Calculated properties

DFT (r2SCAN) gives trigonal O6 Sn2 Zr1 [P-31m, #162] a calculated VBM–CBM gap of 3.90 eV.
LDA (VWN) predicts that orthorhombic NbP2 (niobium diphosphide) [Immm, #71] has a calculated VBM–CBM gap of 0.00 eV.
DFT (r2SCAN) gives orthorhombic Ba1 Hg1 P2 Sr1 [Cmc21, #36] (remark: without LO-TO splitting) a highest Γ-point phonon frequency of 252 cm⁻¹.
DD-r2SCANH predicts that trigonal ordered Cd0.25Zn0.75S0.75Te0.25 [P3m1, #156] (-1.5% uniaxial strain parallel to [1-100]) has a calculated VBM–CBM gap of 1.46 eV.
DFT (r2SCAN) gives orthorhombic ordered Zr0.5Ti1.5N [Imma, #74] (remark: without LO-TO splitting) a highest Γ-point phonon frequency of 626 cm⁻¹.
DFT (LDA) gives rhombohedral Ag1 Br6 Li1 Sn2 [R3, #146] an electron band mass of 0.88 m₀.
Experiment gives CdSe (wurtzite, P63mc) at ambient pressure a zone-centre TO phonon of 166 cm⁻¹ (single crystal, A1). DFT (r2SCAN) predicts that CdSe [Fm-3m] (at 2 GPa) (remark: without LO-TO splitting) has a highest Γ-point phonon frequency of 104 cm⁻¹.
DFT (r2SCAN) gives trigonal BaZnO2 (barium zincate) [P3121, #152] (-3% uniaxial strain parallel to [1-100]) a lowest ω_opt(Γ) (< 0 if imaginary) of 75.31 cm⁻¹.